r2SCAN-D4//ωB97X-D3(BJ) predicts that the gas-phase formation of Ir(SiH3)(CO)4 and H2 from IrH(CO)4 and SiH4 by silylation (remark: not checked against measurements) has a ΔH‡(298 K) relative to separated reactants on the singlet surface of 215.5 kJ/mol. LAK + Boltzmann transport with a constant mean free path predicts that NiPdGe (P4/nmm, No. 129) (r2SCAN lattice parameters and atomic positions) (remark: not checked against measurements) has an orbital contribution to the transverse MR ratio (3-axis avg., B·λ = 100 T·nm) of 1.4 %, an orbital contribution to the transverse MR ratio (3-axis avg., B·λ = 1000 T·nm) of 50 %, a longitudinal orbital magnetoresistance Δρ/ρ at Bℓ = 100 T nm, averaged over three axes of 0.97 % and a longitudinal orbital magnetoresistance Δρ/ρ at Bℓ = 1000 T nm, averaged over three axes of 30 %. scalar-relativistic Hartree-Fock predicts that an isolated system of one neutral helium atom and one neutral magnesium atom (lowest state found, E(AB) − E(A) − E(B)) (remark: not checked against measurements) has a potential energy of interaction with the atoms 1.2 Å apart of 5.191 eV, a potential energy of interaction with the atoms 1.3 Å apart of 3.732 eV, a potential energy of interaction with the atoms 1.4 Å apart of 2.789 eV, a potential energy of interaction with the atoms 1.5 Å apart of 2.162 eV, a potential energy of interaction with the atoms 1.6 Å apart of 1.727 eV and a potential energy of interaction with the atoms 1.8 Å apart of 1.170 eV. RPBE//rev-vdW-DF2 predicts that RuOF(a) → RuF(a) + O(a) on the Ru(0001) surface with a preadsorbed nitrogen density of 5.9 atoms/nm² (slab cell with a surface area of 1.02 nm²) has an intrinsic activation energy of the surface step, from the adsorbed reactant of 0.24 eV, a reverse reaction barrier with respect to separately adsorbed products of 0.64 eV and an ETS(covered) − ETS(clean), both relative to the gas phase of 0.99 eV. r2SCAN-D4//ωB97X-D3(BJ) gives the gas-phase ion-pair formation e⁻ + Se(OMe)2 → Se(OMe)⁻ + OCH3⁺ (rearranged) + e⁻ (remark: not checked against measurements) a 0 K thermochemical threshold energy of 7.92 eV. HSE06 on r2SCAN+rVV10 geometries predicts that a substrate-free Hf0.5Zr0.5O2 film with a thickness of 8 cation layers, cut parallel to the (011) plane of the polar Pca21 crystal (polar axis c, Hf and Zr in alternate planes, with 1 × (3 O replaced by 2 N) on each face per 37 Å² cell) (remark: not checked against measurements; the k-mesh can miss a band edge) has an IP of the P+ surface of 5.37 eV, an ionization potential of the negatively polarized surface of 6.01 eV, a χ (P⁺ surface) of 1.93 eV, an Eea (negatively polarised face) of 2.57 eV and a theoretical band-gap energy (counting any surface states) of 3.4 eV. DD-PBE0 predicts that an O vacancy in amorphous In-Ga-Zn oxide (In:Ga:Zn = 1:4:1) (mean over sites, Fermi level at the conduction band minimum, against ½O2) (remark: a learned potential made the glass; not checked against measurements; some of its traps are shallow in r2SCAN, and may ionise in a larger cell) has an E_f (q = 0) of 3.80 eV. ωB97M-V/SMD//B3LYP-D4 with no outer waters gives the aqueous conversion of [Ag(NH2OH)(H2O)3]⁺ (roughly seesaw, singlet, ligand bound by 1 amine N, protonated at O on N) to [Ag(NH2OH)(H2O)2]⁺ (T-shaped, singlet, ligand bound by 1 amine N, protonated at O on N) (balanced by liquid water; ligand, in any protonation state: hydroxylamine) (remark: not checked against measurements) a ΔG° at 25 °C of -0.6 kJ/mol. r²SCAN predicts that the Σ35 (513)[11-2] symmetric tilt grain boundary in rock-salt TiN has a distance from the center of the largest interstitial hole to the nearest nucleus of 2.06 Å. scalar-relativistic PBE0 predicts that an isolated system of one neutral niobium atom and one neutral tin atom (energies in the center-of-mass system, classical scattering by the repulsive branch of the lowest state identified) (remark: not checked against measurements) has a momentum-transfer cross section at 100 eV of 5.34 Å², a momentum-transfer cross section at 300 eV of 3.34 Å², a momentum-transfer cross section at 1000 eV of 1.86 Å² and a momentum-transfer cross section at 3000 eV of 1.01 Å². r²SCAN predicts that H interstitial in amorphous In-Ga-Zn-O (In:Ga:Zn = 1:1:4) (two H–Zn bonds (1.83 Å, 2.09 Å), first O neighbour of H at 2.21 Å, defect in the 0 charge state) (remark: a learned potential made the glass) has a net Bader charge of H of -0.14 e. scalar-relativistic CCSD(T) gives an isolated system of one neutral carbon atom and one neutral calcium atom (lowest state identified, atoms colliding head-on, vs. initial relative kinetic energy) (remark: not checked against measurements) an apsis of the collision at 1 eV of 1.649 Å, an apsis of the collision at 3 eV of 1.456 Å, an apsis of the collision at 10 eV of 1.181 Å, an apsis of the collision at 30 eV of 0.952 Å, an apsis of the collision at 100 eV of 0.730 Å and an apsis of the collision at 300 eV of 0.522 Å. transition-state theory with Eckart tunneling on ωB97M-V//ωB97X-D3(BJ) predicts that the gas-phase protolysis Rh(CH2CHCH2)3 + HN(CH3)2 → Rh(CH2CHCH2)2(N(CH3)2) + CH3CHCH2 (remark: this method missed its lab check on rates) has a log10 of the high-pressure-limit rate constant (cm³ molecule⁻¹ s⁻¹) at 100 °C of -27.3, a log10 of the high-pressure-limit rate constant (cm³ molecule⁻¹ s⁻¹) at 200 °C of -24.9, a log10 of the high-pressure-limit rate constant (cm³ molecule⁻¹ s⁻¹) at 300 °C of -23.2 and a log10 of the high-pressure-limit rate constant (cm³ molecule⁻¹ s⁻¹) at 400 °C of -22.0. r²SCAN gives an In atom (bonded to 5 O and 1 H; to 5 O without the defect; 1.93 Å from the defect) at interstitial H (charge -1; as H on metal; nearest metals Zn at 1.6 Å, In at 1.9 Å, Zn at 2.6 Å, Ga at 3.0 Å and In at 3.3 Å) in amorphous-phase InGaZnO4 (remark: not checked against measurements; a learned potential made the glass; usually not the lowest form at this charge; without the cell's charged background, about 0.2 eV higher per unit of positive charge; with the core hole its sign may differ) an In 1s binding energy shift without final-state effects, relative to the In average in the defect-free film of 0.06 eV and a defect-induced initial-state shift in the In 1s binding energy of the same atom of 0.33 eV. LAK on r2SCAN geometries predicts that an O atom (bonded to 1 In and 2 Ga at 1.86 to 2.19 Å) (the lower in coupling of 2 such) in amorphous In-Ga-Zn oxide (In:Ga:Zn = 2:1:1) (defect-free, quenched sample 6) (remark: such values missed their lab check; a learned potential made the glass) has a ¹⁷O C_Q of 3.59 MHz. ωB97X-D3(BJ) gives gaseous SiMe2(OH)⁻ (singlet, anion of: hydroxodimethylsilicon) a q_Hirshfeld(Si) of -0.16 e, a Hirshfeld partial charge on each Me ligand of -0.28 e and a Hirshfeld partial charge of the OH fragment of -0.28 e. r2SCAN+rVV10 gives the etch step *AlBr + *Br → AlBr2(g) (the Al is an adatom, and takes Br from the terrace) on RuAl(110) with 4.0 Br per nm² on its terrace (1.00 nm² cell) (remark: not checked against measurements; other bonds change too; r2SCAN+rVV10's magnetism here may be an artefact; the saddle may be that of another motion) an Ea of 1.05 eV and a reverse barrier from the adsorbed products of 0.94 eV. CCSD(T)//ωB97X-D3(BJ) predicts that the gas-phase dissociative ionization e⁻ + Si(vinyl) → Si⁺ + C2H3 + 2 e⁻ (remark: not checked against measurements) has a 0 K thermochemical threshold energy of 11.52 eV. LDA predicts that monoclinic (P21/c) HfO2 with Be on 3.12% of the cation sites and compensating vacancies on 1.56% of the O sites (clamped to the polar phase's (001) plane at -2% biaxial strain, in its own lowest orientation, one quasi-random Hf31BeO63 cell) (remark: not checked against measurements) has a theoretical band-gap energy (counting any defect levels) of 3.7 eV. r2SCAN+rVV10 predicts that H2 adsorbate on hexagonal La2O3(0001) bearing 10.0 OH per nm² from hydroxylation (non-dissociative adsorption, θ = 0.83 nm⁻²) (remark: not checked against measurements; one of several forms of this termination; the surface is metastable, as it has a lower form) has an adsorbate binding energy Eb (more negative = stronger binding) of -0.13 eV. harmonic transition-state theory on RPBE//rev-vdW-DF2 predicts that SiCl3F_ads → SiCl3_ads + F_ads on silicon-terminated CoSi2(111) (remark: the reactant is unbound in this method, so this means little) has a lg(k_fwd/s⁻¹) at 200 °C of -3.6, a lg(k_fwd/s⁻¹) at 300 °C of -0.8 and a lg(k_fwd/s⁻¹) at 400 °C of 1.1. rev-vdW-DF2 predicts that SiHCH3 adsorbed on Si-terminated MnP-type RhSi(011) (axes b < a < c) (remark: this method missed its lab check) has a ΔE_form with CH4, SiH4 and H2 gases as the energy reference of -0.84 eV. PBEsol predicts that polar orthorhombic (Pca21) Hf0.5Zr0.5O2 with Ce on 6.25% of the cation sites (clamped to the polar phase's (001) plane at -3% biaxial strain, in its own lowest orientation, one quasi-random Hf15Zr15Ce2O64 cell) (remark: not checked against measurements) has a theoretical band-gap energy (counting any defect levels) of 2.2 eV. HSE06 on r2SCAN geometries gives an O atom (bonded to 2 In and 2 Ga at 1.90 to 2.27 Å) in In-Ga-Zn oxide (amorphous, 4:1:1 metal atomic ratio) (non-defective cell, melt-quench realization 4) (remark: such values missed their lab check; a learned potential made the glass) a ¹⁷O C_Q of 4.12 MHz.